Simulation summary

* BaNbP2O8 (space group C2/m), +0.75% uniaxial strain along [100]: DFT-HSE06 (remark: doubtful: a missing or small moment may come from starting with too little spin, or none) theoretical VBM–CBM gap 0.00 eV
* Au2HPS4 (space group P1): DFT-HSE06 cell volume per atom 27.9 Å3/atom
* Mg4TeSe3 (space group Pm-3m), +1% biaxial strain in the (111) plane: PET-OMat-S (machine-learned potential) minimum optical phonon frequency ω_min at the Γ point (imaginary modes negative) 49.40 1/cm
* CuPbAsO4 (space group P-1), +1.5% biaxial strain in the (001) plane: DFT-HSE06 theoretical lowest direct band-gap energy E_dir 3.391 eV